First-principles data

Task: estimate the PBEsol ΔSCF on r2SCAN+rVV10 geometries result for a surface Zn atom (bonded to 3 O, and to Cl of the adsorbate; 1.3 Å below the adsorbate-free surface's top heavy atom) beside reacted Si2Cl6 (split into Cl5Si2 (on O) and Cl (on Zn)) on hydroxyl-covered wurtzite-type ZnO(0001) bearing 5.6 bridge-bonded OH groups per square nanometer (0.92 nm⁻² coverage) (remark: its lab check passed, but had no case like this; the slab has an unscreened polarization field; the slab's own field lowers the top's lines by roughly 0.2 eV against the substrate's; its calibration, in a metal, may not carry over; other products may be lower).
Answer: Zn 2p3/2 core-level binding energy (CLBE, from the surface's pre-adsorption vacuum level, aligned to one measured peak) 1024.38 eV